According to GW (G0W0@PBEsol), trigonal Al₂YN₃ [P3m1, trigonal] has a calculated bandgap of 3.16 eV.

At the HSEsol level, tetragonal ordered PbZr₀.₅Ti₀.₅O₃ [I4mm, tetragonal] shows a calculated bandgap of 3.32 eV.